Simulation summary

[ωB97M-V//ωB97X-D3(BJ)] gas-phase formation of NbH3F2 and AlH2F from NbH2F3 and AlH3 via ligand exchange: Eckart tunneling factor at the highest transition state (100 °C) = 1, Eckart tunneling factor at the highest transition state (200 °C) = 1, Eckart tunneling factor at the highest transition state (300 °C) = 1, Eckart tunneling factor at the highest transition state (400 °C) = 1
[ωB97M-V//ωB97X-D3(BJ)] gas-phase ligand exchange AlH(CH3)2 + Si(CH3)3(N(CH3)2) → AlH(N(CH3)2)(CH3) + Si(CH3)4: Eckart tunneling factor at the highest transition state (100 °C) = 1, Eckart tunneling factor at the highest transition state (200 °C) = 1, Eckart tunneling factor at the highest transition state (300 °C) = 1, Eckart tunneling factor at the highest transition state (400 °C) = 1
[ωB97M-V//ωB97X-D3(BJ)] the gas-phase protolysis Pt(CH2CHCH2)2 + HI → Pt(CH2CHCH2)I + CH3CHCH2: Eckart tunneling factor at the highest transition state (100 °C) = 1, Eckart tunneling factor at the highest transition state (200 °C) = 1, Eckart tunneling factor at the highest transition state (300 °C) = 1, Eckart tunneling factor at the highest transition state (400 °C) = 1
[ωB97M-V//ωB97X-D3(BJ)] gas-phase formation of ZrH3F and SiH3F from ZrH2F2 and SiH4 via ligand exchange: Eckart tunneling factor at the highest transition state (100 °C) = 1, Eckart tunneling factor at the highest transition state (200 °C) = 1, Eckart tunneling factor at the highest transition state (300 °C) = 1, Eckart tunneling factor at the highest transition state (400 °C) = 1
[ωB97M-V//ωB97X-D3(BJ)] gas-phase abstraction Cu(P(CH3)3)(acac) + CH3 → Cu(CH3C(O)CHC(CH2)O)(P(CH3)3) + CH4, acac: acetylacetonate: Eckart tunneling factor at the highest transition state (100 °C) = 8.1, Eckart tunneling factor at the highest transition state (200 °C) = 3.4, Eckart tunneling factor at the highest transition state (300 °C) = 2.2, Eckart tunneling factor at the highest transition state (400 °C) = 1.8
[ωB97M-V//ωB97X-D3(BJ)] the gas-phase protolysis TiCpCl3 + HI → TiCl3I + CpH: Eckart tunneling factor at the highest transition state (100 °C) = 1.1, Eckart tunneling factor at the highest transition state (200 °C) = 1.1, Eckart tunneling factor at the highest transition state (300 °C) = 1, Eckart tunneling factor at the highest transition state (400 °C) = 1
[ωB97M-V//ωB97X-D3(BJ)] the gas-phase oxidative addition Rh(Me-amd)(CO)2 + N2H4 → Rh(Me-amd)(NH2)2(CO)2, Me-amd: N,N'-dimethylacetamidinate (remark: spin-contaminated): Eckart tunneling factor at the highest transition state (100 °C) = 1.4, Eckart tunneling factor at the highest transition state (200 °C) = 1.2, Eckart tunneling factor at the highest transition state (300 °C) = 1.1, Eckart tunneling factor at the highest transition state (400 °C) = 1.1
[ωB97M-V//ωB97X-D3(BJ)] homogeneous gas-phase protolytic reaction between AlCl3 and PH3 producing Al(PH2)Cl2 and HCl: Eckart tunneling factor at the highest transition state (100 °C) = 1, Eckart tunneling factor at the highest transition state (200 °C) = 1, Eckart tunneling factor at the highest transition state (300 °C) = 1, Eckart tunneling factor at the highest transition state (400 °C) = 1
[ωB97M-V//ωB97X-D3(BJ)] the gas-phase ligand exchange TaF5 + SiCl(CH3)3 → TaClF4 + SiF(CH3)3: Eckart tunneling factor at the highest transition state (100 °C) = 1, Eckart tunneling factor at the highest transition state (200 °C) = 1, Eckart tunneling factor at the highest transition state (300 °C) = 1, Eckart tunneling factor at the highest transition state (400 °C) = 1
[ωB97M-V//ωB97X-D3(BJ)] homogeneous gas-phase protolytic reaction between IrF5I and HI producing IrF4I2 and HF: Eckart tunneling factor at the highest transition state (100 °C) = 1, Eckart tunneling factor at the highest transition state (200 °C) = 1, Eckart tunneling factor at the highest transition state (300 °C) = 1, Eckart tunneling factor at the highest transition state (400 °C) = 1
[ωB97M-V//ωB97X-D3(BJ)] addition VOCl3(g) + HI(g) → V(OH)Cl3I(g): Eckart tunneling factor at the highest transition state (100 °C) = 1.9, Eckart tunneling factor at the highest transition state (200 °C) = 1.5, Eckart tunneling factor at the highest transition state (300 °C) = 1.3, Eckart tunneling factor at the highest transition state (400 °C) = 1.2
[ωB97M-V//ωB97X-D3(BJ)] silylation channel of the gas-phase CuI + SiH2Cl2 reaction leading to Cu(SiHCl2) + HI: Eckart tunneling factor at the highest transition state (100 °C) = 1, Eckart tunneling factor at the highest transition state (200 °C) = 1, Eckart tunneling factor at the highest transition state (300 °C) = 1, Eckart tunneling factor at the highest transition state (400 °C) = 1